First-principles data

According to HSE12, Sr6AlGaO2 (Fm-3m) (remark: doubtful: the cell and its end members may not have kept one structure) has a ΔE_mix vs. Pm3̄m Sr₃GaO and Pm3̄m Sr₃AlO of 0.222 meV atom⁻¹.